Calculations on As4Ga7GeNi12 in Pm with r²SCAN yield a bulk modulus B0 of 144 GPa.
Calculations on AsB2V5 in I4/mcm with r²SCAN yield a volumetric mass density of 6.51 g/cm3, an energy relative to the most stable decomposition products of -55 meV/atom, a cohesive energy Ec of 5.60 eV atom⁻¹ and an electronic DOS g(EF) of 0.33 per eV per atom.
Calculations on SbSc2Te3 in P2_1/m with r²SCAN+rVV10 yield a volumetric mass density of 5.46 g/cm3, an energy relative to the most stable decomposition products of 29 meV/atom, a cohesive energy Ec of 4.30 eV atom⁻¹ and an electronic DOS g(EF) of 0.11 per eV per atom.
With r²SCAN, we obtain for CuGeC in P-3m1 (no spin) a formation enthalpy of 0.3 eV atom⁻¹.
With r²SCAN, we obtain for Ga3O6Y in Pna2_1 a magnetic moment of 0.0 Bohr magnetons per atom.
With r²SCAN+rVV10, without spin-orbit coupling, averaged at 300 K, over all directions, we obtain for I4KP3 in P-1 a mean hole effective mass mh* of 1.75 m0.
Calculations on HgPt in P4/n with r²SCAN yield a bulk modulus B0 of 69 GPa.
With r²SCAN+rVV10, we obtain for YMoSbO7 in P21/m a calculated lowest direct bandgap of 3.76 eV.
Calculations on the (10-10) facet of C2Hf3Si in P6_3/mmc with r²SCAN yield a surface formation energy of 2.1 J/m^2.
With r²SCAN, we obtain for Mo2O5Zr in Cmcm a maximum local magnetic moment of 0.89 μ_B, a volume magnetization μ0M of 0.00 T and an energy gain of the FM state over the most stable alternative spin configuration of -166 meV per magnetic atom.
Calculations on NbO5Y2 in P-1 with r²SCAN yield a volumetric mass density of 5.49 g/cm3, an energy relative to the most stable decomposition products of 14 meV/atom and a cohesive energy Ec of 7.13 eV atom⁻¹.
With r²SCAN, we obtain for La4N10Ti4Y in I4mm a formation enthalpy of -1.7 eV atom⁻¹.
With r²SCAN, we obtain for O5Pd2TiTl in Imma a formation enthalpy of -1.5 eV atom⁻¹.
With r²SCAN+rVV10, we obtain for O8SSc2Se2Zr4 in P-3m1 a calculated lowest direct bandgap of 1.59 eV.
With r²SCAN+DMFT at 600 K, paramagnetic, we obtain for NiS2 in Pnnm (double counting: following, bands: r2scan, kelvin: 600) a gap in the paramagnetic DMFT spectral function of 0.0 eV, a largest PM-state long-lived site magnetic moment along one axis calculated with DMFT of 0.44 μ_B and a largest single-axis instantaneous local moment from dynamical mean-field theory of 1.10 μ_B. Experiment gives NiS2 (pyrite, Pa-3) a band gap of 0.3 eV.
With r²SCAN+rVV10, we obtain for BiSrTe4Tl3 in Cm a volumetric mass density of 7.02 g/cm3, an energy relative to the most stable decomposition products of 101 meV/atom and a cohesive energy Ec of 3.02 eV atom⁻¹.
Calculations on the (130) facet of Cr4LuSi2 in Pnnm with r²SCAN yield a surface formation energy of 1.8 J/m^2.
Calculations on Ag5S3 in P21/m with r²SCAN+rVV10 yield a calculated energy gap of 0.0 eV.
Calculations on the (01-15) facet of CuLaO6Re2 in R32 with r²SCAN (remark: may be polar) yield a surface formation energy of 1.1 J/m^2.
With r²SCAN, we obtain for AlMnRh in P4/mmm a formation enthalpy of -0.7 eV atom⁻¹.
Calculations on Cu3Ga2In3P2S6 in P-42c with r²SCAN+rVV10 yield a bulk modulus B0 of 79 GPa.
With r²SCAN, we obtain for MnCo3 in Fm-3m a volumetric mass density of 8.36 g/cm3, an energy relative to the most stable decomposition products of 18 meV/atom, a cohesive energy Ec of 4.45 eV atom⁻¹ and an electronic DOS g(EF) of 0.65 per eV per atom.
Calculations on Co3MoNi3 in P2_1/m with r²SCAN yield a volume per atom of 11 Å^3/atom.
With r²SCAN+rVV10, we obtain for strontium hafnium sulfide (SrHfS3) in C2/m a calculated energy gap of 0.5 eV.
With r²SCAN, we obtain for Ba2GeP4Si in P1 a volumetric mass density of 4.05 g/cm3, an energy relative to the most stable decomposition products of 232 meV/atom and a cohesive energy Ec of 3.88 eV atom⁻¹.
With r²SCAN, we obtain for CaMn3O4 in I-42m a formation enthalpy of -2.2 eV atom⁻¹.
Calculations on LiMg2NiO4 in C2/m (double counting: following, bands: r2scan, kelvin: 600) with r²SCAN+DMFT at 600 K yield a DMFT magnetic-ion character of the band-edge states (lesser of the two edge values, 0 if there is no gap or a broad band defines it) of 49 %.
Calculations on Fe4Sb4Ti3V in P-43m with r²SCAN yield a shear modulus G of 63 GPa and a Young's modulus (Y) of 155 GPa.
Calculations on Ca4Si2Sr in P4/nmm with r²SCAN yield a calculated energy gap of 0.0 eV.
With r²SCAN+rVV10, we obtain for CuO6Sc2Te in Pbcm a volumetric mass density of 5.10 g/cm3, an energy relative to the most stable decomposition products of 125 meV/atom and a cohesive energy Ec of 5.58 eV atom⁻¹.
With r²SCAN, we obtain for Cu2GeO5Pd in P2/m a maximum local magnetic moment of 0.57 μ_B and an energy gain of the FM state over the most stable alternative spin configuration of -21 meV per magnetic atom.
Calculations on Al4Ge3 in P-4m2 with r²SCAN yield a formation enthalpy of 0.0 eV atom⁻¹.